Computed values

Cd4SSe2Te (space group Pm)
functional: PBEsol
remark: doubtful: the gap is so narrow that the bands may be inverted
hole mass (harmonic mean over directions): 0.125 m_e

RbLiSO$_4$ (space group P6$_3$)
functional: PBE
remark: doubtful
hole mass (harmonic mean over directions): 3.690 m_e

CdZnTe2 (space group R3m), +2% uniaxial strain along [11-20]
functional: GLLB-SC
hole mass (harmonic mean over directions): 0.197 m_e

Ag$_2$MgHgAs$_2$S$_6$ (space group P1), ε_[100] = +0.75%, uniaxial
functional: r2SCAN
remark: doubtful
hole mass (harmonic mean over directions): 1.155 m_e

PbZn$_5$SeTe$_5$ (space group P3m1)
functional: GLLB-SC
hole mass (harmonic mean over directions): 0.317 m_e

CdAlGaS$_4$ (space group I$\bar{4}$)
functional: PBEsol
hole mass (harmonic mean over directions): 0.496 m_e

BaSrZr$_2$O$_6$ (space group Amm2)
functional: LDA
hole mass (harmonic mean over directions): 1.262 m_e

zinc-blende SnC (space group F-43m)
functional: optB88-vdW
hole mass (harmonic mean over directions): 0.206 m_e
shear modulus (Hill average): 88.28 GPa
Young's modulus (Hill average): 209.9 GPa
elastic constant C11: 190.7 GPa
elastic constant C12: 73.26 GPa
elastic constant C44: 116.0 GPa

In$_3$GaSe$_3$S, two-dimensional crystal
functional: LDA
remark: doubtful
hole mass (harmonic mean over directions): 6.662 m_e

InAl$_2$B$_2$N$_5$ (space group R3m)
functional: LDA
hole mass (harmonic mean over directions): 0.693 m_e

BaCaTi$_2$O$_6$ (space group P4/mmm), constrained to the BaSrTi$_2$O$_6$ lattice
functional: WC
remark: doubtful
hole mass (harmonic mean over directions): 1.173 m_e

ordered In$_{0.75}$Ga$_{0.25}$S (space group Cm), constrained to the In$_3$GaSe$_4$ lattice
functional: PBE+D3(BJ)
hole mass (harmonic mean over directions): 0.294 m_e

In$_2$GaAlP$_4$ (space group P$\bar{4}$m2), -0.5% isotropic strain within the (001) plane
functional: r2SCAN
hole mass (harmonic mean over directions): 0.244 m_e
energy relative to the unstrained cell: 0.454 meV/atom
mean in-plane stress, positive in tension: -0.595 GPa

Zn$_4$SSe$_2$Te (space group P3m1), +2.4% biaxial strain in (0001), no Poisson relaxation
functional: revPBE
hole mass (harmonic mean over directions): 0.281 m_e

SnSiO4 (space group I-4)
functional: PBEsol
remark: doubtful
hole mass (harmonic mean over directions): 4.403 m_e

BaSrTi$_2$O$_6$ (space group I4mm), +3% shear deformation between [001] and [100]
functional: PBEsol
remark: doubtful
hole mass (harmonic mean over directions): 1.269 m_e

HfO$_2$ (space group C2/m), -0.8% isotropic strain within the (100) plane
functional: r2SCAN
remark: doubtful
hole mass (harmonic mean over directions): 3.834 m_e

Cu$_2$AlGaO$_4$ (space group P$\bar{3}$m1)
functional: PBE
remark: doubtful
hole mass (harmonic mean over directions): 4.095 m_e

chalcopyrite-type ZnGeP$_2$, under uniaxial strain of +1.5% in the [001] direction, other dimensions fixed
functional: r2SCAN+D3(BJ)
hole mass (harmonic mean over directions): 0.209 m_e
observed: unstrained ZnGeP2 (I-42d): hole mass 0.5 m_e (260 to 430 K, transport)

NaAgGa$_2$S$_4$ (space group C2/m), 1 GPa
functional: PBE
hole mass (harmonic mean over directions): 0.685 m_e

Lu$_2$Si$_3$N$_4$O$_3$ (space group P$\bar{4}$2$_1$m)
functional: AM05
hole mass (harmonic mean over directions): 1.605 m_e

SrMg2Bi2 (space group P-3m1)
functional: PBEsol
hole mass (harmonic mean over directions): 0.092 m_e

SrPbZr$_2$O$_6$ (space group Pmm2), under uniaxial strain of -3.6% in the [010] direction, other dimensions fixed
functional: PBE
remark: doubtful
hole mass (harmonic mean over directions): 2.117 m_e

MgCdSnGeO6 (space group R3), -2% uniaxial strain along [1-100]
functional: RPBE
hole mass (harmonic mean over directions): 1.931 m_e

ordered Sc$_{0.5}$In$_{0.5}$N (space group P3m1)
functional: LDA
remark: doubtful
hole mass (harmonic mean over directions): 0.602 m_e

LaPbAlTiO6 (space group P42/mmc), -1% biaxial strain in the (001) plane
functional: PBEsol
hole mass (harmonic mean over directions): 0.794 m_e
energy relative to the unstrained cell: 2.774 meV/atom
mean in-plane stress, positive in tension: -3.711 GPa

K2O (space group Fm-3m)
functional: r2SCAN
remark: doubtful
hole mass (harmonic mean over directions): 4.211 m_e

Bi2Sb4Se6Te3, sheet, +2.4% biaxial strain in its plane
functional: PBE+D3(BJ)
hole mass (harmonic mean over directions): 0.935 m_e

3R-GaSe, +1% isotropic strain within the (0001) plane
functional: r2SCAN
hole mass (harmonic mean over directions): 0.293 m_e
observed: GaSe (phase not stated): hole mass 0.5 m_e (density-of-states, approximate value, p-type, Hall constant)

trigonal LiNbO$_3$, ε_[1$\bar{1}$00] = -2%, uniaxial
functional: LDA
hole mass (harmonic mean over directions): 1.819 m_e

CsCu$_2$Cl$_3$ (space group Cmcm)
functional: PBE
remark: doubtful
hole mass (harmonic mean over directions): 4.739 m_e

BP (space group R$\bar{3}$m)
functional: PBE+D3(BJ)
hole mass (harmonic mean over directions): 0.269 m_e